{"compound": "orthorhombic Au2CsAs", "space_group": "Imma", "method": "HSE06 with spin-orbit coupling", "Eg,dir − Eg (HSE06+SOC) [eV]": 0.15, "HSE06 band gap reduction due to spin-orbit coupling [eV]": -0.01}
{"compound": "TlAlSi2Te6", "space_group": "P1", "method": "HSE06 with spin-orbit coupling", "Eg,dir − Eg (HSE06+SOC) [eV]": 0.35, "HSE06 band gap reduction due to spin-orbit coupling [eV]": 0.20}
{"compound": "rhombohedral Mg3LuTlS5", "space_group": "R3m", "method": "HSE06 with spin-orbit coupling", "Eg,dir − Eg (HSE06+SOC) [eV]": 1.27, "HSE06 band gap reduction due to spin-orbit coupling [eV]": 0.37}
{"compound": "NaSrAgC4", "space_group": "R3m", "method": "HSE06 with spin-orbit coupling", "Eg,dir − Eg (HSE06+SOC) [eV]": 0.15, "HSE06 band gap reduction due to spin-orbit coupling [eV]": 0.02}
{"compound": "K2BiScTe4", "space_group": "R-3m", "method": "HSE06 with spin-orbit coupling", "Eg,dir − Eg (HSE06+SOC) [eV]": 0.00, "HSE06 band gap reduction due to spin-orbit coupling [eV]": 1.08}
{"compound": "trigonal Cd2MgS3", "space_group": "P-3m1", "method": "HSE06 with spin-orbit coupling", "Eg,dir − Eg (HSE06+SOC) [eV]": 0.62, "HSE06 band gap reduction due to spin-orbit coupling [eV]": 0.02}
{"compound": "monoclinic Th2Se3S", "space_group": "P2_1/m", "method": "HSE06 with spin-orbit coupling", "Eg,dir − Eg (HSE06+SOC) [eV]": 0.00, "HSE06 band gap reduction due to spin-orbit coupling [eV]": 0.20}
{"compound": "half-Heusler BiPdLa", "method": "HSE06 with spin-orbit coupling", "Eg,dir − Eg (HSE06+SOC) [eV]": 0.47, "HSE06 band gap reduction due to spin-orbit coupling [eV]": 0.24}
{"compound": "Lu2Ge2As2Se3", "space_group": "P-3m1", "method": "HSE06 with spin-orbit coupling", "Eg,dir − Eg (HSE06+SOC) [eV]": 0.55, "HSE06 band gap reduction due to spin-orbit coupling [eV]": 0.02}
{"compound": "rhombohedral InNaSe2", "space_group": "R-3m", "method": "HSE06 with spin-orbit coupling", "Eg,dir − Eg (HSE06+SOC) [eV]": 0.22, "HSE06 band gap reduction due to spin-orbit coupling [eV]": 0.05}
{"compound": "AcCuCl4", "space_group": "I41/a", "method": "HSE06 with spin-orbit coupling", "Eg,dir − Eg (HSE06+SOC) [eV]": 0.06, "HSE06 band gap reduction due to spin-orbit coupling [eV]": 0.00}